DFT results

crystal  symmetry  system  functional  remark  result
TiNb2V  F-43m  -  r²SCAN  -  DOS near EF (about ±0.2 eV) 1.867 states/eV per atom; mean magnitude of the group velocity on the Fermi surface 3.563 10⁵ m/s; directionally averaged bare plasma frequency 6.845 eV; directionally averaged resistivity–mean free path product 4.293 10⁻¹⁶ Ω m²
tetragonal VPd2Pt  P4/mmm  -2.4% biaxial strain in the (100) plane, other dimensions held  rSCAN  -  DOS near EF (about ±0.2 eV) 0.848 states/eV per atom; mean magnitude of the group velocity on the Fermi surface 2.946 10⁵ m/s; near-EF spin polarization 73.16 %; largest atomic spin magnetic moment 1.567 μB
tetragonal Sr2NaLaIr  P4/mmm  -  HISS  -  DOS near EF (about ±0.2 eV) 0.511 states/eV per atom
tetragonal ordered LaAs0.5Sb0.5  P4/mmm  -  TM  -  DOS near EF (about ±0.2 eV) 0.106 states/eV per atom
tetragonal Hf3Ru2Ni  P4/mmm  on the lattice of Hf3Ru2Ir  r²SCAN  -  DOS near EF (about ±0.2 eV) 0.675 states/eV per atom; directionally averaged bare plasma frequency 4.303 eV; Drude ħω_p (ab-plane component) 4.081 eV; unscreened plasma frequency along c 4.715 eV; directionally averaged resistivity–mean free path product 11.68 10⁻¹⁶ Ω m²; ρλ perpendicular to the c-axis 13.65 10⁻¹⁶ Ω m²
tetragonal BaCuAlSi2  I-4m2  +0.8% uniaxial strain along [001]  r²SCAN  -  DOS near EF (about ±0.2 eV) 0.211 states/eV per atom; total energy per atom referenced to zero strain 0.449 meV atom⁻¹; uniaxial tensile stress (negative in compression) 0.772 GPa
cubic Ti4N  Pm-3m  on the lattice of Zr4N  r²SCAN  -  DOS near EF (about ±0.2 eV) 1.009 states/eV per atom; near-EF spin polarization -30.62 %; largest atomic spin magnetic moment 1.011 μB
WAg5  R32  -  vdW-DF-cx  doubtful: the cells may be in different spin or electronic states, so their differences needn't come from the stated change  DOS near EF (about ±0.2 eV) 0.996 states/eV per atom
trigonal VMn3Ge2C2  P3m1  -  optPBE-vdW  -  DOS near EF (about ±0.2 eV) 0.538 states/eV per atom; near-EF spin polarization -35.66 %; largest atomic spin magnetic moment 1.945 μB
tetragonal ScTi2Ga4  I4/mmm  -  LDA  doubtful: the average over energy may be far from the value at the Fermi level itself, and can even change the other way  DOS near EF (about ±0.2 eV) 0.794 states/eV per atom
orthorhombic Ag3Bi  Pmmn  on the lattice of Ag3Sb  HSE  -  DOS near EF (about ±0.2 eV) 0.212 states/eV per atom
ScNbP2  R-3m  on the lattice of ScZrP2  r2SCAN+SOC  -  DOS near EF (about ±0.2 eV) 0.417 states/eV per atom; mean magnitude of the group velocity on the Fermi surface 4.553 10⁵ m/s
trigonal Pd2Tl3  P-3m1  -1.6% biaxial strain in the (10-10) plane  r²SCAN  -  DOS near EF (about ±0.2 eV) 0.280 states/eV per atom; total energy per atom referenced to zero strain 3.670 meV atom⁻¹; mean in-plane normal stress in the tension-positive convention -1.665 GPa
hexagonal BaRh2Zn3  P6/mmm  -  GGA-PBEsol  -  DOS near EF (about ±0.2 eV) 0.284 states/eV per atom; shear modulus (VRH average) 37.25 GPa; modulus of elasticity (Hill average) 98.97 GPa; C11 117.1 GPa; C12 65.04 GPa; C13 90.31 GPa
tetragonal TiPt2Cu  I4/mmm  -  r2SCAN+SOC  -  DOS near EF (about ±0.2 eV) 0.430 states/eV per atom; mean magnitude of the group velocity on the Fermi surface 4.941 10⁵ m/s
tetragonal SrAuLiSi2  I-4m2  -  HSE12s+SOC  -  DOS near EF (about ±0.2 eV) 0.293 states/eV per atom